Calculations on gaseous AlH3(OH2) (name: aquatrihydridoaluminium) with binary-encounter-Bethe (BEB) theory on G0W0 levels//ωB97X-D3(BJ) (remark: not checked against measurements) yield a ⟨σ_ion v⟩ for Maxwellian electrons at kT_e = 2 eV of 2.5e-16 m³/s, a ⟨σ_ion v⟩ for Maxwellian electrons at kT_e = 3 eV of 2e-15 m³/s, a ⟨σ_ion v⟩ for Maxwellian electrons at kT_e = 5 eV of 1.2e-14 m³/s and a ⟨σ_ion v⟩ for Maxwellian electrons at kT_e = 10 eV of 5.7e-14 m³/s.